Computed values

Compound  Case  Theory  Remark  Result
bare cubic TaN(100), distorted  dicarbonyl(cyclopentadienyl)(ethyl)ruthenium adsorbed, 1.54 nm² cell  transition-state theory on optB88-vdW//r2SCAN+rVV10  not checked against measurements; a structure isn't fully relaxed; its electronic state is in doubt; the ideal slab's distortion is peculiar to this cell  Arrhenius activation energy of molecular desorption at 250 °C 2.64 eV; 150 °C rate constant for desorption as the intact molecule, as log10(k/s⁻¹) -11.3; 250 °C rate constant for desorption as the intact molecule, as log10(k/s⁻¹) -5.3; 350 °C rate constant for desorption as the intact molecule, as log10(k/s⁻¹) -1.2; 450 °C rate constant for desorption as the intact molecule, as log10(k/s⁻¹) 1.7
bare W(110)  HfCl4 adsorbed on a full inhibitor layer of butylsilane (bound by SiH3(nBu) → SiC4H11* + ½ H2; 4.7 per nm²), less one molecule per cell,, 1.48 nm² cell, gas at 10 Pa  transition-state theory on r2SCAN+rVV10  not checked against measurements; the reference layer relaxed to a lower form; with estimated vibrations  log10(equilibrium coverage) of the molecularly adsorbed species at 250 °C, as a fraction of sites and with reactions neglected -7.2